Computed values

Formula	Space group	System	Method	Result	experimental value
Na3SnBi2	Cmcm	-	r2SCAN+rVV10	formation energy -0.32 eV/atom	-
MgK4P14	P-1, no. 2	temperature: 300	Boltzmann equation in PET-MAD, on a structure that the potential relaxed and DFT didn't	mean width of the phonons, as a share of their frequency, at 300 K by the Boltzmann equation in a learned potential 9.92 %	-
(010)-oriented BiCs3Te3 surface	C2/c, no. 15	-	r2SCAN+rVV10	surface energy 0.18 J/m2	-
Ir2RhNi2	Cmcm, no. 63	-	r²SCAN	ratio of the second-greatest to the greatest of the three principal plasma energies 0.92; share of sunlight that a flat surface absorbs 27 %; transmittance of daylight through a film 10 nm thick 12 %; plasmonic quality −ε1/ε2 at 633 nm 0.48; reflectance at 633 nm 71 %; contrast of the reflectance between polarisations at 633 nm 4 points	-
Sc2HgSe4	Fd-3m, no. 227	-	r²SCAN	density 5.58 g/cm³; energy above competing phases 5 meV/atom; cohesive energy 4.14 eV/atom	-
ScZr3C3O	P4/mmm	spin-orbit: if heavy	phonons alone in r2SCAN, at 300 K	phonon-limited resistivity at 300 K 23.42 μΩ cm; mean free path of electrons at 300 K in r2SCAN, with any correction for spin-orbit coupling 8.8 nm	-
Ca2Cu3Zn8Al6	R-3m	-	r²SCAN	density 5.29 g/cm³; energy above competing phases 24 meV/atom; cohesive energy 2.84 eV/atom; states at Fermi level 0.21 per eV per atom	-
Ti3Po2O10	P1, no. 1	-	r²SCAN	static dielectric constant 61.9	-
Ti2BaO3F4	C2/m, no. 12	-	r2SCANh	computed least direct gap 4.43 eV; computed band gap with spin-orbit coupling 3.99 eV; density 4.45 g/cm³; energy above competing phases 55 meV/atom	-
HfO2	Pbca, no. 61	-	HSE06	computed band gap 5.66 eV	HfO2 (phase not stated): band gap 5.6 eV
Rb2PdBi2	Cmcm	-	r2SCAN+rVV10	shear modulus 10 GPa; Young's modulus 24 GPa	-
GaSiTe	R-3m	-	optB86b-vdW	volume 27.0 Å³/atom	-
(210)-oriented IrLaO3 surface	Pnma, no. 62	-	r²SCAN	surface energy 1.45 J/m2	-
Ti2BiTlO6	R3m, no. 160	-	r²SCAN	volume 13.0 Å³/atom	-
Zr6C2ON2	C2/m	-	r²SCAN	formation energy -1.65 eV/atom	-
pyrite PtN2	-	temperature: 600, bands: hse06, doping: 21	Boltzmann transport at a constant relaxation time (r2SCAN's bands fitted to HSE06's, with spin-orbit coupling)	Seebeck coefficient with 10²¹ electrons per cm³ at 600 K from the bands alone -247 μV/K; conductivity mass with 10²¹ electrons per cm³ at 600 K 0.94 mₑ; complexity factor with 10²¹ electrons per cm³ at 600 K 21.0; peak power factor with electrons at 600 K for 10 fs 183.4 μW/(cm K²); peak power factor with electrons at 600 K for 10 fs along the best axis 183.4 μW/(cm K²); ratio of the best axis's peak power factor with electrons at 600 K to the worst axis's at that doping 1.0	-
TaLi4H9	R3, no. 146	-	r²SCAN	volume 8.6 Å³/atom	-
CuAgP4	P21/c	temperature: 600, bands: hse06, carriers: holes, doping: 19	AMSET without the carriers' screening of phonons (r2SCAN's bands fitted to HSE06's, with spin-orbit coupling)	mobility of holes at 600 K by AMSET 267 cm²/(V s); mobility of holes at 600 K by AMSET along the second-best axis 277 cm²/(V s); share of polar phonons in the pure crystal's scattering of holes at 600 K 84 %; rate at which polar phonons scatter holes in the pure crystal at 600 K 10.8 per ps; mobility with 10¹⁹ holes per cm³ at 600 K by AMSET 138 cm²/(V s); conductivity with 10¹⁹ holes per cm³ at 600 K by AMSET 222 S/cm	-
ordered Hg0.5Cd0.5Te	I-42d, no. 122	temperature: 300	r²SCAN	lattice thermal conductivity in its best direction at 300 K by the Boltzmann equation in r2SCAN 0.90 W/(m K); mean lattice thermal conductivity with one isotope of each element at 300 K by the Boltzmann equation in r2SCAN 0.87 W/(m K); share of the heat-carrying phonons' scattering that is by four-phonon collisions at 300 K by the Boltzmann equation in r2SCAN 37.0 %; free path beyond which half of the heat is carried at 300 K by the Boltzmann equation in r2SCAN 50.0 nm; lattice thermal conductivity along a at 300 K by the Boltzmann equation in r2SCAN 0.85 W/(m K); lattice thermal conductivity along b at 300 K by the Boltzmann equation in r2SCAN 0.85 W/(m K)	-
CuZn2S2I	P3m1	-	r²SCAN	shear modulus 27 GPa; Young's modulus 70 GPa	-
(001)-oriented AlAgMg surface	Cmcm, no. 63	-	r²SCAN	surface energy 1.04 J/m2	-
Ti7N8	Fm-3m, no. 225	-	r²SCAN	least plasma energy over polarisations 5.36 eV; ratio of the second-greatest to the greatest of the three principal plasma energies 1; share of sunlight that a flat surface absorbs 47 %; transmittance of daylight through a film 200 nm thick 0.00 %; plasmonic quality −ε1/ε2 at 555 nm 0.00; reflectance at 555 nm 30 %	-
monoclinic CuO	C2/c, no. 15	temperature: 300, grain: 50	Boltzmann equation in r2SCAN+U	mean width of the phonons, as a share of their frequency, at 300 K by the Boltzmann equation in r2SCAN+U 0.77 %; share of the lattice thermal conductivity that is tunnelling between modes at 300 K by the Boltzmann equation in r2SCAN+U 0.38 %	-
Li3PS4	Pna21, no. 33	gap: HSE06, wavelength: 193, period: 100, width: 30, height: 150	r2SCAN with the gap of HSE06, with independent particles	film's refractive index n at 193 nm 2.40; film's extinction coefficient k at 193 nm 0.88	-